Crystal  System  Functional  Remark  Result
oxygen vacancy with an added hydrogen atom near the interface of HfO2 deposited on GaN(0001)  0.8 Å into the amorphous HfO2 from interface 1, the Ga face, (0001), of GaN against HfO2  HSE  one site in one model; includes a wider rearrangement of the stack; not checked against measurements  energy required to remove the H atom to a free neutral atom at fixed defect charge +1 3.55 eV; energy required to remove the H atom to a free neutral atom at fixed defect charge 0 1.05 eV; energy required to remove the H atom to a free neutral atom at fixed defect charge -1 2.76 eV; BE w.r.t. free H atom (positive = bound, EF at GaN CB edge) 2.35 eV
an O vacancy with added H near the interface of amorphous SiO2 on amorphous InGaZnO4  5.6 Å into the amorphous SiO2 from interface 2  HISS  one site in one model; the passivant doesn't stay bonded at the defect; its depth differs with its charge; not checked against measurements  energy required to remove the H atom to a free neutral atom at fixed defect charge +2 1.48 eV
Si dangling bond with three N back-bonds plus an added H atom near the interface between Si3N4 and GaN(1-100)  4.5 Å into the amorphous Si3N4 from interface 1  HISS  one site in one model; a lower structure may be missing; not checked against measurements  energy required to remove the H atom to a free neutral atom at fixed defect charge +1 1.50 eV; energy required to remove the H atom to a free neutral atom at fixed defect charge 0 3.93 eV; hydrogen binding energy referenced to the free atom (Fermi energy at the GaN valence-band maximum, positive if favourable) 2.70 eV; energy gain on capture of a neutral H atom from vacuum (Fermi level at the centre of the GaN gap, positive if exothermic) 2.36 eV; BE w.r.t. free H atom (positive = bound, EF at GaN CB edge) 3.65 eV
O vacancy–H complex in the interface region of Al2O3 on the In-terminated (001) surface of InAs  0.4 Å into the amorphous Al2O3 from interface 1, the upper cation-terminated (001) face of InAs against Al2O3  r²SCAN  one site in one model; includes a wider rearrangement of the stack; a lower structure may be missing; not checked against measurements  hydrogen binding energy referenced to the free atom (Fermi energy at the InAs valence-band maximum, positive if favourable) 2.75 eV; energy gain on capture of a neutral H atom from vacuum (Fermi level at the centre of the InAs gap, positive if exothermic) 2.75 eV; BE w.r.t. free H atom (positive = bound, EF at InAs CB edge) 2.75 eV
an O vacancy with added H near the interface of amorphous Al2O3 on β-Ga2O3(-201)  3.1 Å into the amorphous Al2O3 from interface 1  HSE  one site in one model; a lower structure may be missing; the passivant doesn't stay bonded at the defect; includes a wider rearrangement of the stack; its depth differs with its charge; not checked against measurements  binding energy (positive if bound) relative to a free H atom (Fermi level at the VBM of β-Ga2O3) 5.34 eV; binding energy (positive if bound) relative to a free H atom (Fermi level at mid-gap of β-Ga2O3) 3.25 eV
N on O's site with added H near the interface of amorphous HfO2 on amorphous InGa3Zn2O8  0.6 Å into the amorphous InGa3Zn2O8 from interface 1  HSE  one site in one model; includes a wider rearrangement of the stack; the passivant doesn't stay bonded at the defect; not checked against measurements  energy required to remove the H atom to a free neutral atom at fixed defect charge +4 3.90 eV; energy required to remove the H atom to a free neutral atom at fixed defect charge +3 3.08 eV; energy required to remove the H atom to a free neutral atom at fixed defect charge +2 3.00 eV; energy required to remove the H atom to a free neutral atom at fixed defect charge +1 2.81 eV
missing O atom with H added, near the boundary of amorphous La2O3 on amorphous SiO2  3.1 Å into the amorphous La2O3 from interface 1  HISS  one site in one model; a lower structure may be missing; the passivant doesn't stay bonded at the defect; includes a wider rearrangement of the stack; its depth differs with its charge; not checked against measurements  energy required to remove the H atom to a free neutral atom at fixed defect charge +2 1.87 eV
missing Al atom with H added, near the boundary of amorphous Al2O3 on amorphous InGaZnO4  1.8 Å into the amorphous Al2O3 from interface 1  HISS  one site in one model; includes a wider rearrangement of the stack; not checked against measurements  energy required to remove the H atom to a free neutral atom at fixed defect charge -2 5.58 eV; energy required to remove the H atom to a free atom, with the Fermi level at the CBM of amorphous InGaZnO4 3.56 eV